{"compound": "W₃GeSi₅", "space_group": "Cm", "system": "Si-site As (site 1 of 5), 1/15 substitution", "method": "DFT (r2SCAN)", "density of states N(E) averaged over approximately EF ± 0.4 eV [states/eV per atom]": 0.150}
{"compound": "KCd13", "space_group": "Fm-3c", "method": "RPBE", "remark": "doubtful: the k-mesh, or the interpolation on it, may be too coarse", "density of states N(E) averaged over approximately EF ± 0.4 eV [states/eV per atom]": 0.222}
{"compound": "MnP-type PdGe", "space_group": "Pnma", "method": "DFT (PBE)", "density of states N(E) averaged over approximately EF ± 0.4 eV [states/eV per atom]": 0.286}
{"compound": "W₃NbS₄Se₄", "space_group": "P3m1", "method": "SCAN", "density of states N(E) averaged over approximately EF ± 0.4 eV [states/eV per atom]": 0.197}
{"compound": "Ca2Y2CAs2", "space_group": "P-6m2", "method": "DFT (r2SCAN)", "remark": "doubtful: the average over energy may be far from the value at the Fermi level itself, and can even change the other way", "density of states N(E) averaged over approximately EF ± 0.4 eV [states/eV per atom]": 0.098}
{"compound": "Co₈Nb₃Ta", "space_group": "P4̄m2", "system": "Nb-site Ti (next to 12 Co and 4 Nb), 1/6 substitution", "method": "DFT (PBEsol)", "density of states N(E) averaged over approximately EF ± 0.4 eV [states/eV per atom]": 1.424}
{"compound": "HfTiGeSi3", "space_group": "C2", "system": "Sb substituting for Ge, 25% Sb", "method": "SCAN", "density of states N(E) averaged over approximately EF ± 0.4 eV [states/eV per atom]": 0.299}
{"compound": "NbTa₂Si₆", "space_group": "C222", "system": "neutral missing Nb atom, 36-site supercell", "method": "DFT (PBE)", "density of states N(E) averaged over approximately EF ± 0.4 eV [states/eV per atom]": 0.311}
{"compound": "VNbN₂", "space_group": "Pmm2", "method": "DFT (PBEsol)", "remark": "doubtful: the average over energy may be far from the value at the Fermi level itself, and can even change the other way", "density of states N(E) averaged over approximately EF ± 0.4 eV [states/eV per atom]": 0.190}
{"compound": "IrLaP", "space_group": "I4₁md", "method": "DFT (PBE)", "density of states N(E) averaged over approximately EF ± 0.4 eV [states/eV per atom]": 0.609}
{"compound": "Pd₃NiCo₄Fe₈", "space_group": "Pmm2", "method": "DFT (PBEsol)", "density of states N(E) averaged over approximately EF ± 0.4 eV [states/eV per atom]": 1.102, "DOS spin polarization near EF [%]": -37.89, "maximum local spin moment [Bohr magnetons]": 2.715}
{"compound": "Ir", "method": "DFT (r2SCAN)", "density of states N(E) averaged over approximately EF ± 0.4 eV [states/eV per atom]": 0.849}